DFT results

With PBEsol, we obtain for a sheet of InGaSeTe (remark: doubtful) a CBM depth below vacuum of 4.49 eV. Calculations on the Nb-Mo compound NbMo [Cmm2, #35] with r²SCAN yield an a of 3.214 Å, a cell length b of 4.583 Å and a unit cell dimension c of 13.61 Å. With LDA, we obtain for the (110) surface plane of VNbN2 (vanadium niobium nitride) [Cmc2_1, #36] (d_slab = 3.9 Å) a workfunction of 3.29 eV. Calculations on PbGeO3 (lead metagermanate) [C2/m, #12] with HSE06@PBE yield a calculated energy gap of 1.98 eV. In experiments on PbGeO3 (phase not stated), the optical gap is 3.94 eV (powder, nanostructure, flower-like microstructures of nanorods 100-300 nm wide, optical absorption edge). With WC, we obtain for YBiAlGaO6 [R3] an effective mass of electrons of 0.46 m_0. With PBE, we obtain for the (11-20) surface plane of ordered GaP0.5Sb0.5 [R3m, #160] (d_slab = 8.3 Å) a ⟨dNN⟩ of 2.449 Å, a distance between the top and bottom atomic planes of the slab of 7.301 Å and a smallest interatomic separation of 2.358 Å. Calculations on bromine substituting for sulfur (Br_S) (next to 3 Ta) in TaWS2Se2 [P3m1, #156] (1 out of 8) with LDA yield an electronic density of states near the Fermi level (within about 0.4 eV) of 0.253 states/eV per atom. Calculations on the (10-10) surface plane of δ2-molybdenum mononitride (d_slab = 7.5 Å) with PBEsol yield a workfunction of 4.17 eV. When MoN (phase not stated) is measured, the work function is 5.33 eV (capacitor top electrode material).